Computed values

NbMoPtAl5 in Pmm2; r²SCAN; enthalpy of formation -0.5 eV atom⁻¹
orthorhombic ZrTa2C in Cmmm; SCAN (remark: doubtful: it includes the strain energy of another functional's geometry); enthalpy of formation -0.5 eV atom⁻¹
Sc2Ti2O7 in Fd-3m; N12; enthalpy of formation -3.1 eV atom⁻¹
orthorhombic Gd3Si7 in Cmmm; MACE-MPA-0 (machine-learned potential); enthalpy of formation -0.4 eV atom⁻¹
B6As5Sb in Pm; r²SCAN; enthalpy of formation 0.0 eV atom⁻¹
tetragonal Hg3P2 in P42/nmc; MACE-MPA-0 (machine-learned potential); enthalpy of formation 0.2 eV atom⁻¹
Hf2Cr3Si in P63/mmc; rev-vdW-DF2 (remark: doubtful: it includes the strain energy of another functional's geometry); enthalpy of formation -0.3 eV atom⁻¹
tetragonal Mg3Y4Ag in P4/mmm; HSE06 (remark: doubtful: it includes the strain energy of another functional's geometry); enthalpy of formation -0.2 eV atom⁻¹
cubic VPb in P213; LDA; enthalpy of formation 0.4 eV atom⁻¹
FePbGe in P4/mbm; PBEsol; enthalpy of formation 0.2 eV atom⁻¹
trigonal Ti5SSe5Te4 in P3m1; r2SCAN+D3(BJ); enthalpy of formation -1.1 eV atom⁻¹
trigonal MgCdZn4S6 in P3m1; HSE06; enthalpy of formation -1.0 eV atom⁻¹
trigonal Zn2Al2S2Se3 in P-3m1; rev-vdW-DF2; enthalpy of formation -0.8 eV atom⁻¹
cubic VAg3 in Pm-3m; r2SCAN+rVV10; enthalpy of formation 0.3 eV atom⁻¹
YScGe2O7 in C2; HSE06 (remark: doubtful: it includes the strain energy of another functional's geometry); enthalpy of formation -2.8 eV atom⁻¹
HgInPTe in R3m; PBEsol; enthalpy of formation -0.1 eV atom⁻¹
ZrHf3Si3Ge in Pm; LDA (remark: doubtful: it includes the strain energy of another functional's geometry); enthalpy of formation -0.9 eV atom⁻¹
hexagonal MnNiGe in P63/mmc; LDA; enthalpy of formation -0.2 eV atom⁻¹
TeO2Cl2 in Fdd2; SevenNet-l3i5+D3(BJ) (machine-learned potential); enthalpy of formation -0.5 eV atom⁻¹
cubic BaInO3 in Pm-3m; RPA@r2SCAN; enthalpy of formation -2.0 eV atom⁻¹
orthorhombic Mg2HgZnSeTe3 in Pmm2; LDA; enthalpy of formation -0.6 eV atom⁻¹
Fr2PdF5 in P4/mmm; MS-B86bl (remark: doubtful: it includes the strain energy of another functional's geometry); enthalpy of formation -2.0 eV atom⁻¹
Ba2CaNAs in P4/mmm; LDA; enthalpy of formation -1.1 eV atom⁻¹
orthorhombic LuGeSi in Cmcm; r²SCAN; enthalpy of formation -0.6 eV atom⁻¹